With r²SCAN, we obtain for LaCu2Sn2 [I4/mmm] a first-neighbor distance r(Cu–Sn) of 2.59 angstrom and a first-neighbor distance r(La–Sn) of 3.46 angstrom. With r2SCAN+rVV10, we obtain for CsTlPbS2 [C2/m] a first-neighbor distance r(Pb–S) of 2.63 angstrom, a first-neighbor distance r(Tl–S) of 2.70 angstrom and a first-neighbor distance r(Cs–S) of 3.48 angstrom. With r2SCAN+U+rVV10, we obtain for RbMnTiCl6 [C2/c] a first-neighbor distance r(Ti–Cl) of 2.43 angstrom, a first-neighbor distance r(Mn–Cl) of 2.51 angstrom and a first-neighbor distance r(Rb–Cl) of 3.23 angstrom. Calculations on PbRhPuO6 [P-31c] with r2SCAN+U yield a first-neighbor distance r(Rh–O) of 2.02 angstrom, a first-neighbor distance r(Pu–O) of 2.04 angstrom and a first-neighbor distance r(Pb–O) of 2.50 angstrom.